Calculated properties

Compound & System & Method & Remark & Result \\
\hline
adsorbate-free Cu(111) & Si atom (in SiH3; bonded to 3 H, and to 3 Cu of the surface; one of 2 alike) of reacted Si2H6 (split into 2 × SiH3 (on Cu)), θ = 1.14 nm⁻² & r²SCAN ΔSCF on r²SCAN+rVV10 geometries & its lab check passed, but had no case like this; other products may be lower & E$_B$(Si 2p3/2) (E$_F$ = 0, calibrated to one experimental line) 99.59 eV \\
SiO$_2$ (amorphous, dried, strained and exposed Si, free OH: 1.4/nm²) & surface Si atom (bonded to 3 O, and to O of the adsorbate; 1.5 Å below the adsorbate-free surface's top heavy atom) beside reacted MeSO3H (split into CH3O3S (on Si) and H (on O)), θ = 0.69 nm⁻² & r²SCAN ΔSCF on r²SCAN+rVV10 geometries & its lab check passed, but had no case like this; one small patch, and a learned potential made the glass; the surface is metastable, as it has a lower form; other products may be lower & Si 2p3/2 core-level binding energy (CLBE, from the surface's pre-adsorption vacuum level, aligned to one measured peak) 109.36 eV; Si 2p3/2 core-level shift with respect to the substrate line 0.55 eV; initial-state contribution to the Si 2p3/2 core-level shift relative to the substrate peak 0.53 eV; Si 2p3/2 XPS shift due to final-state effects, measured from the substrate's own peak 0.02 eV \\